Computed values

formula  method  result
B dopant occupying Si site 4 in plane 2 of an amorphous Ti0.50Si0.50 contact to Si (3 Ti and 3 Si nearest neighbors, sample 14)  HSE06 + SOC  energy change on segregation from the bulk -0.75 eV; change in electron Schottky barrier height 0.216 eV
a (21-30) grain boundary in Ru with O for its roomy atom  r2SCAN (CP2K, on a learned potential's structure, mesh ang: 28, transmission mesh ang: 130)  specific GB resistivity γ 0.708 fΩ m²
exchange reaction of COF2 with (HO)3Si-OCH3  CCSD(T) at the basis limit  barrier height 0.942 eV
O/Rh(111) after exposure to 100 L of O2 at 600 K  kinetic Monte Carlo on r2SCAN (VASP)  θ_O 0.49 ML
C hopping along O-Hf(for Si⁴⁺)-NH(for O) at a Si(110)/SiO2 interface, model A (around 5: Si-O-Si 128° and 134°)  PET-MAD (a learned potential)  hop reaction energy (E_FS − E_IS) -2.37 eV
O* on +2%-strained Zr_ML/Hf/Zr(0001)  r2SCAN (VASP, free layers: 2, k points: 12, layers: 4, spin orbit: False)  oxygen adsorption energy (θ = 1/4 ML) -6.33 eV; perpendicular stretch frequency ν_⊥ of O adatoms at 1/4 ML 437 cm^-1
B jump along Si(0)-Si(II)-O in model E of the Si(110)–SiO2 interface with a net charge of +1 (entry no. 30, Si-Si distance 2.35 Å, Si-O-Si angle 138°)  DFT-HSE06  hop reaction energy (E_FS − E_IS) -1.20 eV
silicon contacted by amorphous Ni0.50Si0.50 (sample 1) with B in place of Si at site 1 of plane 4 (4 neighboring Si atoms)  HSE06 + SOC  energy change on segregation from the bulk -0.61 eV; change in electron Schottky barrier height 0.699 eV
O/Ti(0001) after exposure to 33.4 L of O2 at 450 K  kinetic Monte Carlo on r2SCAN (VASP, hop ceiling: 3, runs: 32)  θ_O 0.50 ML
oxygen on a monolayer of Rh on Os on Pt(111)  r2SCAN (VASP, four layers)  oxygen adsorption energy (θ = 1/4 ML) -2.02 eV; ΔE_ads(O, 1/4 → 1/2 ML) -1.55 eV
oxygen on Pd(111), after 10 L of O2 at 450 K  kinetic Monte Carlo on the mean of r2SCAN and BEEF-vdW  θ_O 0.04 ML
Σ9(221) grain boundary in Cu with substitutional S at the tight site  DFT-r2SCAN  segregation energy normalised per defect -0.55 eV; GB energy 0.41 J/m^2; grain boundary excess volume 1.05 Å; specific GB resistivity γ 0.696 fΩ m²
oxygen on a monolayer of Pd on Ru(0001), after 1 L of O2 at 350 K  kinetic Monte Carlo on the mean of r2SCAN and BEEF-vdW  θ_O 0.00 ML
a Σ19(331) grain boundary in Rh with Si in hole 2 and B in hole 3 and B for its roomy atom and Si for its tight atom, in a 2-fold cell  LDA (CP2K, on a learned potential's structure)  specific GB resistivity γ 0.95 fΩ m²
Se dopant occupying Si site 2 in plane 2 of an amorphous Ti0.50Si0.50 contact to Si (2 Ti and 3 Si nearest neighbors, sample 14)  DFT-r2SCAN  ΔV (doped − undoped) 14.4 Å3; energy remaining after the dopant is removed 0.65 eV; size of the volume change retained after the dopant is taken out 17 Å3
sample 4 of Si0.5Ge0.5 contacted by amorphous Ti0.33(Si,Ge)0.67 with the Si atom at site 2 of plane 4 (adjacent to 3 Ge and 1 Si) replaced by Se  HSE06 + SOC  energy change on segregation from the bulk -0.44 eV; change in electron Schottky barrier height -0.574 eV
Σ = 5 (310) CSL boundary of Cu in its second atomic arrangement with C inserted in cavity no. 2  DFT-r2SCAN  segregation energy normalised per defect -0.84 eV; GB energy 0.61 J/m^2; grain boundary excess volume 0.606 Å
Σ9(114) grain boundary in Mo with substitutional O at the tight site  DFT-r2SCAN  segregation energy normalised per defect -2.06 eV; GB energy 0.55 J/m^2; grain boundary excess volume 0.610 Å; specific GB resistivity γ 1.054 fΩ m²
oxygen adlayer on an Os(0001) slab strained by +5%  the mean of r2SCAN and BEEF-vdW  oxygen adsorption energy (θ = 1/4 ML) -2.86 eV; ΔE_ads(O, 1/4 → 1/2 ML) -2.23 eV; E_ads(O) from 1/2 to 1 ML -1.81 eV; adsorbate-induced work function change at 1/4 ML 0.00 eV; perpendicular stretch frequency ν_⊥ of O adatoms at 1/4 ML 441 cm^-1; ΔE for exchanging the top two layers in the presence of oxygen 0.00 eV/atom
Σ = 11 (113) boundary in rhodium containing one B interstitial at position 1 and one H interstitial at position 2  r2SCAN (our DFT code, on a learned potential's structure)  specific GB resistivity γ 0.425 fΩ m²
chemisorbed O on 1 ML Sc/Zr(0001)  the mean of r2SCAN and BEEF-vdW  oxygen adsorption energy (θ = 1/4 ML) -6.16 eV; ΔE for exchanging the top two layers in the presence of oxygen 0.48 eV/atom
insertion reaction of AlF with the ClH2Si-F bond  CCSD(T) (Psi4, basis: cc-pV(T+d)Z)  insertion barrier height 91.85 kJ mol⁻¹
loss of CF2 from F3Si–CF3  CCSD(T) (PySCF, jul-cc-pV(D+d)Z)  barrier height 1.169 eV
Σ3(112) boundary in tungsten, modeled in a 3-fold cell, with H occupying interstitial void 1 and Si substituting for W at the roomy site  r2SCAN (our DFT code, on a learned potential's structure, grain ang: 15, mesh ang: 40, relaxed ang: 10)  segregation energy normalised per defect -0.3 eV; GB energy 0.58 J/m^2